Simulation summary

Within r2SCAN, an O atom (bonded to 3 In and 1 Ga; 2.94 Å from the defect) at an O vacancy (charge 0; the missing O was bonded to 2 In and 1 Ga; nearest metals In at 1.6 Å, Ga at 1.6 Å, In at 2.3 Å, In at 3.2 Å and Ga at 3.5 Å) in amorphous In-Ga oxide (In:Ga = 3:1) (remark: such values missed their lab check; a learned potential made the glass) is found to have a nuclear quadrupole coupling constant C_Q of ¹⁷O of 2.70 MHz and an EFG asymmetry parameter η of 0.48. An O atom (of a hydroxyl; neighbours Ga at 1.88 Å (which has 4 O), In at 2.21 Å (6 O); H at 1.000 Å; 1.0 Å from the defect) at interstitial H (charge +1; as a hydroxyl; nearest metals Ga at 2.3 Å, In at 2.6 Å, Ga at 2.8 Å, Ga at 2.8 Å and Ga at 2.9 Å) in amorphous In-Ga-Zn oxide (In:Ga:Zn = 1:2:1) was studied in HSE06 on r²SCAN geometries (remark: such values missed their lab check; a learned potential made the glass), where its nuclear quadrupole coupling constant C_Q of ¹⁷O equals 5.33 MHz and its EFG asymmetry parameter η equals 0.65. An O atom (bonded to 3 Ga at 1.87 to 1.97 Å) in Ga₂O₃ in the amorphous state (sample 8, generated by quenching, no defect introduced) was studied in HSE06 on r²SCAN geometries (remark: such values missed their lab check; a learned potential made the glass), where its nuclear quadrupole coupling constant C_Q of ¹⁷O equals 5.74 MHz. Within r2SCAN, an O atom (bonded to 2 Ga and 3 Zn; to 2 Ga and 2 Zn without the defect; 3.16 Å from the defect) at an O vacancy with one H 2.7 Å away (charge -1; as H on metal; the missing O was bonded to 1 In and 3 Zn; the metals nearest to the vacant site are In at 1.4 Å, Zn at 2.2 Å, Zn at 2.4 Å, Zn at 3.0 Å and In at 3.2 Å) in amorphous InGaZnO4 (remark: such values missed their lab check; a learned potential made the glass; metals trap two of the electrons, and in HSE06 such forms are almost never as stable as charge +1; includes a lasting rearrangement of the glass) is found to have a nuclear quadrupole coupling constant C_Q of ¹⁷O of -2.09 MHz and an EFG asymmetry parameter η of 0.47. Within LAK on r²SCAN geometries, an O atom (of a hydroxyl; neighbours In at 2.23 Å (which has 7 O), In at 2.24 Å (6 O), In at 2.52 Å (5 O); H at 0.967 Å; 0.97 Å from the defect) at interstitial H (charge -1; as a hydroxyl; nearest metals In at 2.5 Å, In at 2.7 Å, In at 2.9 Å, In at 2.9 Å and In at 3.1 Å) in amorphous In2O3 (remark: such values missed their lab check; a learned potential made the glass; the structure isn't a minimum in HSE06; it may ionize in a larger cell; metals trap two of the electrons, and in HSE06 such forms are almost never as stable as charge +1) is found to have a nuclear quadrupole coupling constant C_Q of ¹⁷O of -7.26 MHz and an EFG asymmetry parameter η of 0.41. Within HSE06 on r²SCAN geometries, an O atom (bonded to 2 Ga and 1 Zn; 2.87 Å from the defect) at interstitial H (charge -1; as H on metal; nearest metals Ga at 1.5 Å, Ga at 3.3 Å, Zn at 3.3 Å, Ga at 3.3 Å and Ga at 3.4 Å) in amorphous gallium zinc oxide with an atomic Ga:Zn ratio of 2:1 (remark: such values missed their lab check; a learned potential made the glass; usually not the lowest form at this charge; includes a lasting rearrangement of the glass) is found to have a nuclear quadrupole coupling constant C_Q of ¹⁷O of 5.50 MHz. An O atom (bonded to 1 In and 2 Ga; 2.74 Å from the defect) at an O vacancy holding one H (charge -1; as H on metal; the missing O was bonded to 2 In and 2 Ga; nearest metals Ga at 2.3 Å, In at 2.3 Å, Ga at 2.5 Å, In at 2.7 Å and Ga at 2.8 Å) in amorphous indium gallium oxide with an atomic In:Ga ratio of 1:1 was studied in r2SCAN (remark: such values missed their lab check; a learned potential made the glass; it may ionize in a larger cell; metals trap two of the electrons, and in HSE06 such forms are almost never as stable as charge +1), where its nuclear quadrupole coupling constant C_Q of ¹⁷O equals 6.40 MHz and its EFG asymmetry parameter η equals 0.17. An O atom (bonded to 2 In and 1 Ga; 3.46 Å from the defect) at an O vacancy with one H 2.8 Å away (charge -1; as H on metal; the missing O was bonded to 2 In and 2 Ga; the metals nearest to the vacant site are In at 1.8 Å, Ga at 1.9 Å, In at 2.2 Å, Ga at 2.5 Å and Ga at 3.6 Å) in amorphous In-Ga oxide (In:Ga = 2:1) was studied in r2SCAN (remark: such values missed their lab check; a learned potential made the glass; metals trap two of the electrons, and in HSE06 such forms are almost never as stable as charge +1; includes a lasting rearrangement of the glass), where its nuclear quadrupole coupling constant C_Q of ¹⁷O equals 5.73 MHz and its EFG asymmetry parameter η equals 0.09. Within r2SCAN, an O atom (bonded to 1 In, 2 Ga and 1 Zn; 3.23 Å from the defect) at an O vacancy holding one H (charge +1; as H on metal; the missing O was bonded to 3 Ga; nearest metals Ga at 1.7 Å, Ga at 1.9 Å, Ga at 2.4 Å, Ga at 3.6 Å and Ga at 3.8 Å) in In-Ga-Zn oxide (amorphous, 1:4:1 metal atomic ratio) (remark: such values missed their lab check; a learned potential made the glass) is found to have a nuclear quadrupole coupling constant C_Q of ¹⁷O of 2.90 MHz and an EFG asymmetry parameter η of 0.13. An O atom (bonded to 2 Ga and 1 Zn; 3.27 Å from the defect) at interstitial H (charge -1; as a hydroxyl; nearest metals Ga at 2.5 Å, Zn at 2.5 Å, Zn at 2.6 Å, Ga at 2.7 Å and In at 2.9 Å) in amorphous In-Ga-Zn oxide (In:Ga:Zn = 1:3:2) was studied in r2SCAN (remark: such values missed their lab check; a learned potential made the glass; metals trap two of the electrons, and in HSE06 such forms are almost never as stable as charge +1; includes a lasting rearrangement of the glass; the sign means little, as η is near 1), where its nuclear quadrupole coupling constant C_Q of ¹⁷O equals -2.38 MHz and its EFG asymmetry parameter η equals 0.98. An O atom (neighbours Zn at 1.93 Å (which has 4 O), Zn at 2.04 Å (4 O), In at 2.21 Å (5 O), In at 2.47 Å (6 O); 2.46 Å from the defect) at an O vacancy (charge 0; the missing O was bonded to 2 In and 2 Zn; nearest metals Zn at 1.7 Å, In at 1.8 Å, In at 2.1 Å, Zn at 2.3 Å and Zn at 3.0 Å) in amorphous In-Zn oxide (In:Zn = 1:1) was studied in HSE06 on r²SCAN geometries (remark: such values missed their lab check; a learned potential made the glass), where its nuclear quadrupole coupling constant C_Q of ¹⁷O equals -2.27 MHz and its EFG asymmetry parameter η equals 0.36. An O atom (bonded to 2 Ga and 1 Zn; 2.68 Å from the defect) at an O vacancy with one H 2.8 Å away (charge -1; as H on metal; the missing O was bonded to 1 In, 1 Ga and 2 Zn; the metals nearest to the vacant site are Ga at 1.5 Å, In at 1.8 Å, Zn at 2.7 Å, Zn at 2.9 Å and Zn at 3.0 Å) in In-Ga-Zn oxide (amorphous, 3:1:2 metal atomic ratio) was studied in r2SCAN (remark: such values missed their lab check; a learned potential made the glass; it may ionize in a larger cell; metals trap two of the electrons, and in HSE06 such forms are almost never as stable as charge +1), where its nuclear quadrupole coupling constant C_Q of ¹⁷O equals 3.44 MHz and its EFG asymmetry parameter η equals 0.42.